Simulation summary

Pt2Co4AlGa5 (I4/mmm) was studied in r2SCAN+rVV10, where its atomic volume equals 12.4 Å3/atom.

PbRbSbBr4Cl2 (C2) was studied in HSE06, where its E_f equals -1.17 eV/atom.

AuB (I4/mmm) was studied in HSE06, where its atomic volume equals 14.3 Å3/atom.

IrYP2 (I-4m2) was studied in PBEsol, where its Debye temperature derived from elastic moduli equals 369.1 K.

ZnMg2S3 (P-3m1) (on the lattice of Mg2ZnSe3) was studied in PBEsol, where its mean nearest-neighbour distance equals 2.682 Å and its ⟨dNN⟩ (S site, 6-fold coordination) equals 2.697 Å.

Within CHGNet 0.3.0 (machine-learned potential), Zn2SeTe (P-4m2) (+1% uniaxial strain along [001]) is found to have an atomic volume of 26.6 Å3/atom.

Within GFN1-xTB (tight binding), AlGa2InAs4 (P3m1) is found to have a softest optical mode frequency at q = 0 (negative if unstable) of 11.00 cm^-1.

In4AlN5 (R3m) was studied in PET-OMAD-S (machine-learned potential) (remark: without LO-TO splitting), where its ω_max(Γ) equals 737 cm^-1.

Within HSE06, Al3Ru2 (I4/mmm) (+2% uniaxial strain along [100]) is found to have an atomic volume of 13.5 Å3/atom.

Al6Cu5Co (C2/m) was studied in PBEsol, where its mean density of states in a window of roughly ±0.4 eV centred on EF equals 0.240 states/eV per atom and its highest zone-center phonon frequency of the computed cell equals 343.9 cm^-1.

Al2V (P6/mmm) was studied in rSCAN, where its atomic volume equals 14.5 Å3/atom.

NiPd7 (Fm-3m) was studied in r2SCAN, where its softest optical mode frequency at q = 0 (negative if unstable) equals 85.81 cm^-1.

PdGeTe (F-43m) was studied in PBEsol, where its E_f equals -0.27 eV/atom.

Within MACE-MPA-0 (machine-learned potential), AlIn3P3Sb (R3m) is found to have a VRH shear modulus G of 23.90 GPa, a polycrystalline Young's modulus (Hill) of 63.41 GPa, an elastic stiffness coefficient c11 of 97.33 GPa, an elastic stiffness coefficient c12 of 42.93 GPa, an elastic stiffness coefficient c13 of 40.33 GPa and an elastic stiffness coefficient c33 of 106.6 GPa.

Nb2MoRu4Ag (P4/mmm) was studied in HSE06, where its atomic volume equals 15.1 Å3/atom.

Within PBEsol, CaIn4BiSb (Cm) is found to have a bulk elastic modulus of 42 GPa.

Within PET-OMAD-S (machine-learned potential), Pb3Ge7 (R3m) (on the lattice of Sn3Ge7) (remark: without LO-TO splitting) is found to have an ω_max(Γ) of 272 cm^-1.

Zn3Al (C2/m) (-2% biaxial strain in the (010) plane) was studied in r2SCAN, where its a equals 8.599 Å, its c-axis length equals 4.619 Å, its mean nearest-neighbour distance equals 2.579 Å and its shortest center-to-vertex distance in the Zn coordination polyhedron equals 2.574 Å.

Within HSE06, SnGe5SiC (Pm) (remark: doubtful: it includes the strain energy of another functional's geometry) is found to have an E_f of 0.28 eV/atom.

Rb4Au2HCl (P2/m) was studied in MS2 (remark: doubtful: it includes the strain energy of another functional's geometry), where its E_f equals -0.57 eV/atom.

Within LDA, CaGeF6 (Fm-3m) (remark: without LO-TO splitting) is found to have an ω_max(Γ) of 697 cm^-1.

Within LDA, Al3NiPtIr (P4mm) is found to have an atomic volume of 12.8 Å3/atom.

Mg2SeTe (P3m1) (at 1.5 GPa) was studied in SCAN, where its atomic volume equals 28.7 Å3/atom.

Within HSE06, KLiTl2O2 (Cm) is found to have an electron band mass of 0.48 m_e.

BiYNa2Te4 (P2/m) (+2% biaxial strain in the (100) plane, other dimensions held) was studied in GW (G0W0 from r2SCAN), where its theoretical bandgap equals 2.02 eV.

Li2KSeCl (I4mm) was studied in HSE06, where its E_f equals -1.58 eV/atom.

Pb4S3Te (C2/m) was studied in evGW0@r2SCAN, where its theoretical bandgap equals 0.88 eV.

VIrO4 (Cmmm) was studied in PBEsol, where its atomic volume equals 10.1 Å3/atom.

InLiTe2 (R-3m) (on the lattice of LiLuTe2) was studied in rSCAN (remark: doubtful: the gap is so narrow that the bands may be crossed or inverted), where its theoretical bandgap equals 0.08 eV. Experiment gives unstrained InLiTe2 (tetragonal, I-42d) a band gap of 1.5 eV (direct).

Within GFN1-xTB (tight binding), Sn2Ge5C (Cmm2) (+0.8% biaxial strain in the (100) plane) is found to have an energy difference ΔE with respect to the unstrained lattice of 1.083 meV per atom and an average of the two in-plane principal stresses (tension taken as positive) of 0.777 GPa.

NbRu2Al (Fm-3m) (+1.5% biaxial strain in the (001) plane, other dimensions held) was studied in r2SCAN, where its theoretical bandgap equals 0.00 eV.

RhIn2 (Fm-3m) was studied in LDA, where its mean density of states in a window of roughly ±0.2 eV centred on EF equals 0.502 states/eV per atom and its avg. Fermi velocity vF equals 8.643 10⁵ m/s.